DFT results

Compound	Space group	System	Functional	Remark	Highest zone-center phonon [cm-1]
wurtzite CdSe	P63mc	-	SevenNet-0 (machine-learned potential)	without LO-TO splitting	167
CuSbPCl	No. 156	-	MACE-MPA-0+D3(BJ) (machine-learned potential)	without LO-TO splitting	241
beta-tin(IV) nitride	No. 176	+3% biaxial strain in the (0001) plane	PBEsol	without LO-TO splitting	709
InCl2	Pnna	-	PET-OMat-S (machine-learned potential)	without LO-TO splitting	314